Simulation summary

InWZnOx glass (In:W:Zn = 74:18:8) by r2SCAN with HSE06's shift (remark: a learned potential made the glass) → calculated Tauc-plot optical bandgap 3.07 eV, real part of the refractive index at 633 nm 2.094
TaAlOx glass (Ta:Al = 57:43) by r2SCAN with HSE06's shift (remark: a learned potential made the glass) → calculated Tauc-plot optical bandgap 4.97 eV, real part of the refractive index at 633 nm 1.913
La-Si-Al-O-N glass (cation ratio La:Si:Al = 59:36:5, N/(N+O) = 0.21) by r2SCAN with HSE06's shift (remark: a learned potential made the glass) → calculated Tauc-plot optical bandgap 4.26 eV, real part of the refractive index at 633 nm 1.992
Ge–As–Te glass (27 at.% Ge, 19 at.% As and 54 at.% Te) by r2SCAN with HSE06's shift (remark: a learned potential made the glass; this method failed a lab check: Tauc gap, between like materials) → calculated Tauc-plot optical bandgap 0.596 eV
TaScHfOx glass (Ta:Sc:Hf = 58:27:15) by r2SCAN with HSE06's shift (remark: a learned potential made the glass) → calculated Tauc-plot optical bandgap 4.87 eV, real part of the refractive index at 633 nm 2.110
amorphous Hf80La20 oxide by r2SCAN with HSE06's shift (remark: a learned potential made the glass) → calculated Tauc-plot optical bandgap 5.44 eV, real part of the refractive index at 633 nm 2.089
ZrAlTaOx glass (Zr:Al:Ta = 69:18:13) by r2SCAN with HSE06's shift (remark: a learned potential made the glass) → calculated Tauc-plot optical bandgap 5.00 eV, real part of the refractive index at 633 nm 2.116
Si-Ca-Mg-B-O-N glass (cation ratio Si:Ca:Mg:B = 61:15:13:11, N/(N+O) = 0.45) by r2SCAN with HSE06's shift (remark: a learned potential made the glass) → calculated Tauc-plot optical bandgap 5.07 eV, real part of the refractive index at 633 nm 1.762
amorphous Al62Hf38 oxide by r2SCAN with HSE06's shift (remark: a learned potential made the glass) → calculated Tauc-plot optical bandgap 5.82 eV, real part of the refractive index at 633 nm 1.864